Simulation summary

Crystal, Case, Theory, Remark, Energy (enthalpy) relative to AbBcBbA BcCaCcB stacking [meV per unit cell]
parallel bilayer of MoSi2N4 midway between AbBcBbA BcCaCcB and AbBcBbA CaAbAaC stacking, "P = 2 GPa along the layer normal, ABC notation starting at the bottom, uppercase for anion sites", HSE06-D3(BJ) on r²SCAN+rVV10 geometries, "not checked against measurements; sensitive to the layer spacing, which this method didn't relax", 24.56